First-principles data

Task: estimate the r2SCAN result for MoNiPt6 [C2/m].
Answer: bulk modulus 260 GPa

Q: What does r²SCAN+U shifted to the HSE06 gap give for ZnCrRhO4 [Imma]?
A: The refractive index at long wavelengths is 2.25, the electronic permittivity is 5.07, the refractive index at 589 nm is 2.33, the birefringence at long wavelengths is 0.052, the birefringence at 589 nm is 0.055 and the Abbe number is 20.

Task: estimate the r2SCAN result for Sc3AuC [I4/mcm].
Answer: resistivity times mean free path along worst axis 28.6 ×10⁻¹⁶ Ω m²

Q: What does r2SCAN give for LaAlSi [I-4m2]?
A: The interband ε2 (0.5 eV) is 68, the interband ε2 (0.75 eV) is 49, the interband ε2 (1 eV) is 33, the interband ε2 (1.25 eV) is 29, the interband ε2 (1.5 eV) is 24 and the interband ε2 (2 eV) is 15.

Task: estimate the r²SCAN+rVV10 result for C7H12O6 [P21].
Answer: mean Bader basin volume (C) 6.5 Å³, mean Bader basin volume (H) 4.8 Å³ and mean Bader basin volume (O) 15.9 Å³

Q: What does r2SCAN give for KLiBaZnF6 [F-43m]?
A: The calculated band gap is 6.67 eV.

Task: estimate the r²SCAN+U shifted to the HSE06 gap result for FrNiFeF6 [Imma].
Answer: onset of direct absorption at 1 per μm 4.21 eV, calculated onset above band gap 0.81 eV, onset of direct absorption at 10 per μm 5.85 eV, direct absorption at 589 nm 0.00 per μm and efficiency of an ideal solar cell 0.5 μm thick by direct absorption 0.5 %

Q: What does r2SCAN give for Ca2MgPt3Ga4 [P-4m2]?
A: The states at the Fermi level per eV per atom of its element (Ca 3d) is 0.42, the states at the Fermi level per eV per atom of its element (Pt 5d) is 0.29, the states at the Fermi level per eV per atom of its element (Ga 4s) is 0.052 and the states at the Fermi level per eV per atom of its element (Ga 4p) is 0.60.